Within DFT-PBEsol, ZrFe4Ge2 [P42/mnm] is found to have a bulk modulus of 199 GPa. A (0 0 1) slab of beta-CsBiS2 (10.8 Å film) was studied in DFT-r2SCAN, where its ionization energy equals 4.55 eV. Within DFT-PBEsol, the (100) surface of ScAl2Si [I-4m2] (3.9 Å film) is found to have a N(E) within ~0.2 eV of EF of 0.763 states/eV per atom. Within PET-OMat-S (machine-learned potential), Sn substituting for As (site 4 of 4) in In2GaPAs2 [Pm] (1 in 8) is found to have a substitution energy of 1.32 eV. A (1 0 0) slab of WTi3Mo2C6 (tungsten titanium molybdenum carbide) [C2/m, monoclinic] (4.6 Å film) was studied in SevenNet-0 (machine-learned potential), where its surface energy σ equals 3.19 J/m^2. Within optB88-vdW, a (10-10) slab of Rb2AuCl (rubidium gold chloride) [R-3m, rhombohedral] (5.4 Å film) is found to have an E_vac − E_CBM of 2.15 eV. Within PBEsol+DMFT, a neutral Hf-on-Ba antisite in Ba2HfFeO6 [Fm-3m] (30-atom cell) is found to have a long-time d-shell moment in the paramagnet (maximum over sites) of 4.700 Bohr magnetons and a max. instantaneous d moment of 4.728 Bohr magnetons. Ba2Sc2Au2TeSe5 [Pm] was studied in DFT-HSE06, where its volumetric mass density equals 6.575 g/cm³, its mean NN distance equals 2.785 angstrom, its cell length a equals 8.581 angstrom, its b-axis length equals 4.160 angstrom, its unit-cell parameter c equals 9.458 angstrom and its lattice parameter β (conventional cell) equals 106.6 °.